DFT results

Task: estimate the DFT-LDA result for MnMoO4 (Cmmm) (+1% biaxial strain in the (010) plane).
Answer: calculated band gap 0.00 eV

Q: What does DFT (PBE) give for PbHfO3 (P4mm)?
A: The energy relative to the Pm-3m structure is -27.54 meV/atom.